Calculated properties

PBEsol run on V3NiN (Pm-3m) finished: formation energy = -0.6 eV per atom
r2SCAN run on TlY2CsS4 (P-6m2) finished: formation energy = -2.0 eV per atom
PBEsol run on InPt3Mg4 (P4/mmm) finished: formation energy = -0.6 eV per atom
mBEEF run on CAl4Br6O (R3m) (remark: doubtful: it includes the strain energy of another functional's geometry) finished: formation energy = -0.8 eV per atom
OFR2 run on cubic spinel MgMn2O4 (Fd-3m) (remark: doubtful: it includes the strain energy of another functional's geometry) finished: formation energy = -2.1 eV per atom
SevenNet-0+D3(BJ) (machine-learned potential) run on InSeF (C2/m) finished: formation energy = -1.4 eV per atom
PBEsol run on AlMnLi2O4 (Pmn2_1) finished: formation energy = -2.2 eV per atom
r2SCAN run on CsRbNaYCl6 (F-43m) finished: formation energy = -2.4 eV per atom
r2SCAN run on NaHSe (P21/m) finished: formation energy = -0.7 eV per atom; vs observed: NaHSe (II, R-3m): formation enthalpy -27.8 kcal/mol
PET-OMAD-S (machine-learned potential) run on PbHgTe2 (P6_3mc) finished: formation energy = -0.1 eV per atom
HSE06 run on PtIn2GeO6 (R3) finished: formation energy = -1.1 eV per atom
LDA run on Au3Ge (Pmmn) finished: formation energy = 0.0 eV per atom